Simulation summary

[mBJ] LaYLuScO6 (R3): hole effective mass (harmonic mean over directions) = 1.742 m_0
[DFT (PBEsol)] BaPbSO5 (Cm): hole effective mass (harmonic mean over directions) = 2.435 m_0
[revPBE+D3(BJ)] Mg4H2O5 (P-3m1), nanosheet, 1 ML: hole effective mass (harmonic mean over directions) = 0.782 m_0
[PBEsol+U] Sr2ZnTeO6 (Fm-3m) (remark: doubtful): hole effective mass (harmonic mean over directions) = 1.018 m_0
[r2SCAN+D4] Sb4Se3Te2S (Cm) (remark: doubtful: the gap is so narrow that the bands may be inverted): hole effective mass (harmonic mean over directions) = 0.423 m_0
[r2SCAN+D3(BJ)] t-BaSnF4, nanosheet, 2-layer: hole effective mass (harmonic mean over directions) = 1.878 m_0
[DFT (PBEsol)] BaPbCaWO6 (I-4): hole effective mass (harmonic mean over directions) = 1.333 m_0, max. Γ phonon freq. (computed cell) = 806.9 cm^-1
[DFT (PBEsol)] Cs2NbSbO6 (Fm-3m) (remark: doubtful): hole effective mass (harmonic mean over directions) = 0.835 m_0
[DFT (PBEsol)] Hf3SnGe2Si2O16 (C2) (remark: doubtful): hole effective mass (harmonic mean over directions) = 1.465 m_0
[PBE+D3(BJ)] 2H-GaS, nanosheet, 2-layer (remark: doubtful): hole effective mass (harmonic mean over directions) = 4.282 m_0
[PBE+D3(BJ)] Ti2CO2 (I-4m2), nanosheet, 3-layer (remark: doubtful): hole effective mass (harmonic mean over directions) = 2.482 m_0
[WC] Cd4Se2STe (Pmm2): hole effective mass (harmonic mean over directions) = 0.142 m_0
[DFT (PBEsol)] HfMoFe2Sb2 (R3m): hole effective mass (harmonic mean over directions) = 1.648 m_0, Voigt–Reuss–Hill shear modulus = 83.74 GPa, VRH Young's modulus = 216.4 GPa, elastic stiffness coefficient c11 = 282.8 GPa, elastic stiffness coefficient c12 = 111.2 GPa
[rev-vdW-DF2] Ca6N2AsP (Pmn21): hole effective mass (harmonic mean over directions) = 0.347 m_0
[revPBE] GeCSi6O16 (P-4) (remark: doubtful): hole effective mass (harmonic mean over directions) = 7.090 m_0
[PBEsol+U] Pb2ZrTiO6 (P4/mmm): hole effective mass (harmonic mean over directions) = 0.431 m_0
[DFT (PBE)] SnPb5O8 (P42212) (remark: doubtful): hole effective mass (harmonic mean over directions) = 1.089 m_0
[DFT (LDA)] BiAsSe2Te (R3m): hole effective mass (harmonic mean over directions) = 0.164 m_0
[DFT (LDA)] Li2Zn2PAs (R3m): hole effective mass (harmonic mean over directions) = 0.146 m_0
[MS2] LiGaSe2 (I-42d): hole effective mass (harmonic mean over directions) = 0.494 m_0
[DFT (LDA)] Cd2Zn8TeS5Se4 (Pm): hole effective mass (harmonic mean over directions) = 0.315 m_0, enthalpy of mixing ΔH_mix from the Cm end members CdZn4S3Se2 and CdZn4Te3Se2 = 1.558 meV/atom
[DFT (LDA)] SnGeSi4 (C2221) (remark: doubtful: it relaxed to a cell whose proportions differ from the given one's by over 8%): hole effective mass (harmonic mean over directions) = 0.160 m_0, enthalpy of mixing ΔH_mix from the I-4m2 end members GeSi2 and SnSi2 = 5.200 meV/atom
[DFT (PBEsol)] Ge2SSe (Pmc21), nanosheet, 3-layer: hole effective mass (harmonic mean over directions) = 0.419 m_0
[PBE+U] CsRbCu2Hf2N4 (I-42m): hole effective mass (harmonic mean over directions) = 1.334 m_0, enthalpy of mixing ΔH_mix from the P-4m2 end members RbCuHfN2 and CsCuHfN2 = 1.775 meV/atom